{"formula": "(111) face of bare copper", "case": "ordered monolayer of the thiol C7H8S (R-SH → RS* + ½ H2, R = benzyl), molecular coverage 5.21 nm⁻², 2 per periodic cell", "xc": "rev-vdW-DF2", "remark": "not checked against measurements", "WF of the uncoated surface [eV]": 5.07}
{"formula": "bare Mo(110)", "case": "ordered monolayer of the alcohol C12H26O (R-OH → RO* + ½ H2, R = dodecyl), 3.58 molecules per nm², 1 per cell", "xc": "optB88-vdW on rev-vdW-DF2 geometries", "remark": "not checked against measurements; noisy by about 0.05 eV", "WF of the uncoated surface [eV]": 4.85}